Simulation summary

Cr$_2$Ti$_2$NbN$_5$ [I4mm, no. 107], Va$_\text{Ti}^{0}$ defect (site 1 of 2), 50-atom supercell
functional: r²SCAN
remark: not the ground state
density of states within about 0.4 eV of the Fermi energy: 0.298 states/eV per atom
spin polarisation of the electronic states near the Fermi level: -0.58 %
maximum site-projected spin moment: 2.503 μ_B

CaFe$_4$Al$_8$ [C2/m, no. 12], N$_\text{i}^{0}$ defect, 26-atom supercell
functional: r²SCAN
density of states within about 0.4 eV of the Fermi energy: 0.438 states/eV per atom
spin polarisation of the electronic states near the Fermi level: -26.58 %
net spin magnetic moment per cell: 13.84 μ_B
maximum site-projected spin moment: 1.974 μ_B

Ti$_3$Ru [Cmcm, no. 63]
functional: HSE06
density of states within about 0.4 eV of the Fermi energy: 0.589 states/eV per atom

NbAu$_2$ [P6/mmm, no. 191], Fe$_\text{Au}$ defect, 1 out of 18
functional: HSE06
density of states within about 0.4 eV of the Fermi energy: 0.323 states/eV per atom
spin polarisation of the electronic states near the Fermi level: -27.77 %
maximum site-projected spin moment: 3.307 μ_B